Simulation summary

clean RuAl(110), Cl atom (in Cl4Mo; bonded to Mo, and to Al and Ru of the surface) of reacted MoCl5 (split into Cl4Mo (on Al and Ru) and Cl (on Al and Ru)), coverage 1.00 per nm²
functional: r2SCAN on r2SCAN+rVV10 geometries
remark: other products may be lower
ground-state Bader charge of Cl: -0.67 e
Bader charge of Cl with the core hole (hole charge included): -0.09 e
Bader electron gain ΔN of the adsorbate in response to core ionization (overestimates the transferred charge): 0.59

cubic Mo3Si (trimolybdenum silicide) in Pm-3n, randomly distributed substitutional Mo on Si sites, 3.1 per 100 lattice sites, or 12% of the Si sites, atoms at rest, averaged over directions
functional: LDA + Kubo-Greenwood on PBEsol geometries
remark: not checked against measurements
residual resistivity ρ0: 60.3 μΩ·cm
residual resistivity per unit defect concentration: 19 μΩ cm per % of sites

hexagonal Zr (zirconium) in P63/mmc, edge dislocation with b = 1/3⟨11-20⟩ and a prismatic glide plane, Burgers vector 1/3⟨11-20⟩, line along [0001], glide plane (1-100), dipole array with cores 25 Å apart
functional: DFT-PBEsol
remark: not checked against measurements
dislocation line energy (core + elastic): 0.634 eV/Å
coefficient of ln(R/rc) in the elastic energy per unit length: 0.219 eV/Å
volume change per unit length of dislocation: 0.8 Å³/Å

interstitial O at the asymmetric 53° GB in hexagonal close-packed Ru with boundary planes (12 -10 -2 3)/(-4 -6 10 13), site ranked 12 of 161 from the most stable by a learned potential, 0.77 solute atoms per nm²
functional: r2SCAN + Landauer transport
remark: this method missed its lab check on pure metals' clean boundaries; it moved off that site as it relaxed
solute-induced increase in specific grain boundary resistance: 0.015 fΩ m²
specific resistance: 0.802 fΩ m²
averaged electron reflection probability from the (12 -10 -2 3)-oriented grain: 52.4 %
averaged electron reflection probability from the (-4 -6 10 13)-oriented grain: 59.5 %
specific Landauer conductance (per unit area): 0.6980 ×10¹⁵ S/m²

splitting of Co(CH2CHCH)(CO)3* into Co(CO)3* and CH2CHCH* on the CoSi2(111) surface with silicon as the outermost layer
functional: r2SCAN+rVV10//rev-vdW-DF2
remark: this method puts whole depositions too far uphill
ΔEr (each adsorbed species calculated separately): -0.26 eV

NiSi in Pnma, free-standing 0.56 nm thick (001) film, 8 atomic layers, both faces Si-terminated and cut 0.59 Å above the next Ni layer, 300 K, current along [010]
functional: RPBE on rescaled r2SCAN geometries
remark: not checked against measurements; a slightly lower magnetic state may exist
width-normalized ballistic conductance at ΔEF = -0.2 eV: 5.00 G₀/nm
width-normalized ballistic conductance at ΔEF = -0.1 eV: 6.67 G₀/nm
width-normalized ballistic conductance at ΔEF = +0.1 eV: 6.31 G₀/nm
width-normalized ballistic conductance at ΔEF = +0.2 eV: 5.95 G₀/nm

a Si dangling bond (backed by three N) near the interface of Si3N4 on the polar faces of Al0.25Ga0.75N, 1.0 Å into the amorphous Si3N4 from interface 2, the N face, (000-1), of Al0.25Ga0.75N against Si3N4, total charge 0, reaction: among the atoms of Si• + HCl, a step that breaks N-Si and Si-H and forms N-H and Si-Cl
functional: LC-ωPBE
remark: one path at one site in one model; a more direct path may be much lower; the dangling bond's spin starts on another atom; not checked against measurements
ETS − E(DB⁰) − E(HCl, gas): 1.24 eV

8-formula-unit CaTiO3 perovskite supercell with 1 Sn substituted for Ti, stress-free, space group P1, pseudocubic axes a ≤ b ≤ c, single domain at 0 K and fixed strain
functional: DFT (LDA)
remark: the same calculation in r2SCAN+rVV10 missed its lab check; functionals disagree on how polar it is; r2SCAN+rVV10 overestimates undoped CaTiO3's permittivity
a-axis large-signal dielectric constant κ for a ±1 MV/cm field swing: 124
induced polarization along the a axis at 1 MV/cm for the stiffer field polarity: 10.86 μC/cm2
energy storage density (ESD) at 1 MV/cm in the stiffer of the ±a directions: 4.54 J/cm³
field-induced polarization along a at 1 MV/cm (softer sense): 10.94 μC/cm2
dielectric energy density under 1 MV/cm applied in the more polarizable sense along a: 4.57 J/cm³

amorphous Ga2O3, O atom (bonded to 3 Ga; 3.24 Å from the defect) at interstitial H (charge +1; as a hydroxyl; nearest metals Ga at 2.4 Å, Ga at 2.5 Å, Ga at 2.5 Å, Ga at 2.7 Å and Ga at 2.8 Å)
functional: HSE06 on r2SCAN geometries
remark: such values missed their lab check; a learned potential made the glass
¹⁷O QCC (C_Q): 5.92 MHz

H-covered Ge(001)-2×1 with one C atom in place of the first atom's dimer partner, reaction H* + H* → H2(g) (recombinative desorption) at neighbouring atoms of two dimers in one row (Ge-H and Ge-H), 2.56 nm² cell
functional: r2SCAN+rVV10
zero-point energy correction to the activation energy: -0.09 eV
ΔZPE of reaction (to separated products): -0.15 eV

a single Mo adatom on Ta(110) with Sn in a quarter of its top layer
functional: r2SCAN+rVV10
remark: this method missed its lab check on metal adatoms; the added element's arrangement is assumed
energy of adsorption from the free atom (negative for stable adsorption): -4.125 eV

gas-phase ion-pair formation e⁻ + MoCl2(NMe2) → MoCl2⁻ + NMe2⁺ + e⁻
functional: ωB97M-V//ωB97X-D3(BJ)
remark: not checked against measurements; a ground state's spin is unsure; the ion is taken intact, though it has a lower isomer
thermodynamic threshold energy at 0 K: 9.78 eV